| Formula | Symmetry | Functional | Remark | Result |
|---|---|---|---|---|
| Pd5Si | C2/m | r2SCAN | - | elastic tensor component C46 8.7 GPa |
| AuPtF6 | No. 2 | r2SCAN | - | elastic tensor component C45 -4.4 GPa; elastic tensor component C46 -7.3 GPa; elastic tensor component C56 7.3 GPa |
| BiZrTaO6 | P-31c | r2SCAN | - | elastic tensor component C11 297 GPa; elastic tensor component C12 142 GPa; elastic tensor component C13 98.2 GPa; elastic tensor component C33 153 GPa; elastic tensor component C44 71.8 GPa; elastic tensor component C15 18.4 GPa |
| IrCo2 | No. 12 | r2SCAN | - | elastic tensor component C44 154 GPa; elastic tensor component C55 93.9 GPa; elastic tensor component C66 147 GPa; elastic tensor component C15 38.4 GPa; elastic tensor component C25 -8.7 GPa; elastic tensor component C35 -42.0 GPa |
| ZrInCuTeSe2 | No. 63 | r²SCAN+rVV10 | elastically unstable | elastic tensor component C44 -9.0 GPa; elastic tensor component C55 27.9 GPa; elastic tensor component C66 26.1 GPa |
| Al11CuLa | No. 12 | r2SCAN | - | elastic tensor component C46 -4.9 GPa |
| TiUI6 | No. 12 | r²SCAN+U+rVV10 | - | elastic tensor component C11 20.6 GPa; elastic tensor component C12 5.1 GPa; elastic tensor component C13 4.0 GPa; elastic tensor component C22 20.4 GPa; elastic tensor component C23 4.1 GPa; elastic tensor component C33 44.2 GPa |
| La2Pd3Ga4Al | P-4m2 | r2SCAN | - | elastic tensor component C11 143 GPa; elastic tensor component C12 64.6 GPa; elastic tensor component C13 91.1 GPa; elastic tensor component C33 136 GPa; elastic tensor component C44 36.0 GPa; elastic tensor component C66 15.7 GPa |
| C6H6AgNO3S | P21/c | r²SCAN+rVV10 | - | elastic tensor component C44 7.1 GPa; elastic tensor component C55 11.2 GPa; elastic tensor component C66 8.3 GPa; elastic tensor component C15 9.4 GPa; elastic tensor component C25 -1.0 GPa; elastic tensor component C35 2.7 GPa |
| Ga2Cr3TiC2 | No. 156 | r2SCAN | - | elastic tensor component C11 266 GPa; elastic tensor component C12 79.9 GPa; elastic tensor component C13 68.7 GPa; elastic tensor component C33 270 GPa; elastic tensor component C44 104 GPa; elastic tensor component C14 -3.8 GPa |
| Ga2PtRh2 | No. 164 | r2SCAN | - | elastic tensor component C11 278 GPa; elastic tensor component C12 152 GPa; elastic tensor component C13 132 GPa; elastic tensor component C33 270 GPa; elastic tensor component C44 51.0 GPa; elastic tensor component C14 -9.5 GPa |
| Hg2Pt | No. 123 | r2SCAN | - | elastic tensor component C11 154 GPa; elastic tensor component C12 42.9 GPa; elastic tensor component C13 82.2 GPa; elastic tensor component C33 207 GPa; elastic tensor component C44 29.1 GPa; elastic tensor component C66 9.8 GPa |
| C21H19P | No. 1 | r²SCAN+rVV10 | - | elastic tensor component C44 6.1 GPa; elastic tensor component C55 5.1 GPa; elastic tensor component C66 4.6 GPa; elastic tensor component C14 -0.5 GPa; elastic tensor component C15 0.1 GPa; elastic tensor component C16 0.5 GPa |
| anti-PbCl2-type dicesium sulfide | - | r²SCAN+rVV10 | - | elastic tensor component C11 18.4 GPa; elastic tensor component C12 14.5 GPa; elastic tensor component C13 11.9 GPa; elastic tensor component C22 27.5 GPa; elastic tensor component C23 14.7 GPa; elastic tensor component C33 31.2 GPa |
| Rb2AgBi | Cmcm | r²SCAN+rVV10 | - | elastic tensor component C44 14.9 GPa; elastic tensor component C55 5.7 GPa; elastic tensor component C66 2.7 GPa |
| AuZnCuO4 | No. 74 | r2SCAN | - | elastic tensor component C44 20.8 GPa; elastic tensor component C55 7.3 GPa; elastic tensor component C66 22.0 GPa |